First-principles data

compound  space group  system  theory  result  experimental value
InGaAlSb3  P1  neutral gallium-on-indium antisite defect (site 2 of 2), pure-element reservoirs, 24-atom supercell  SevenNet-0 (machine-learned potential)  formation energy -0.08 eV  -
Li  Fm-3m  -  MACE-MPA-0 (machine-learned potential)  bulk modulus 13 GPa  Li (phase not stated): bulk modulus 11.6 GPa (measurement temperature between 1 and 300 K)
ordered Si0.5Ge0.5O2  P21  -  HSE06@PBE  calculated smallest direct gap 6.515 eV  -
Ta2NbSi6 (001) surface  C222  19.7 Å thick film  r²SCAN  surface energy 2.56 J/m2  -
pyrite-type palladium diantimonide (001) surface  -  9.8 Å thick film  GGA-PBEsol  density of states within about 0.2 eV of the Fermi level 0.420 states/eV per atom  -
willemite-II silicon nitride  I-43d  neutral nitrogen self-interstitial, Si-rich environment, 28 atoms per supercell  PET-OMat-S (machine-learned potential)  formation energy 6.57 eV  -
Ag3BiSe3  R3c  -  GGA-PBE  hole mass (harmonic mean over directions) 0.380 m_e  -
SnGeSb2Te5  Cm  -  PET-OMat-S (machine-learned potential)  formation energy -0.12 eV/atom  -
MgCdAl4O8  F-43m  neutral magnesium-on-aluminum antisite defect, 28-atom simulation cell  GGA-PBEsol  calculated widest gap near the Fermi level 3.592 eV; calculated gap between filled and empty levels 0.000 eV  -
Li6AgZn  R-3m  neutral silver-on-zinc antisite defect, pure-element reservoirs, 32-atom supercell  GGA-PBEsol  formation energy -0.22 eV  -
TaVN2 (100) surface  Imm2  8.5 Å thick film  GGA-PBEsol  surface energy 3.45 J/m2  -
Hf3SnSe2S6  C2/m  2D sheet, thickness 1 layer  PBE+D3(BJ)  cleavage energy 0.37 J/m2  -